monoclinic HfO2 (P21/c), interstitial N, net spin 1 μB at charge -2 and 0 μB at charge -3 / HISS (remark: one charge is never the lowest (negative U); the same atoms are lower as another defect; such values missed their lab check) / FWHM at 0 K of the luminescence from electron capture by a centre of charge -2: 0.47 eV
β-Si₃N₄, interstitial iridium (Irᵢ), overall spin moment 1 μB when the defect charge is +2, 2 μB when it is +1 / HISS (remark: such values missed their lab check) / FWHM at 0 K of the luminescence from electron capture by a centre of charge +2: 0.66 eV